{"compound": "fluorinated m-HfO2(001) with 7.6 bridging F/nm²", "system": "surface Hf atom (bonded to 4 O and 2 F, and to N of the adsorbate; 0.9 Å below the adsorbate-free surface's top heavy atom; one of 2 alike) beside intact adsorbed Hf(NMe2)4, at a coverage of 0.95/nm²", "method": "PBEsol ΔSCF on r2SCAN+rVV10 geometries", "remark": "its lab check passed, but had no case like this; one of several forms of this termination; the surface is metastable, as it has a lower form; less sure for a transition metal in a compound", "binding energy offset of the hafnium 4f7/2 photoemission peak from the substrate's own peak [eV]": -0.07}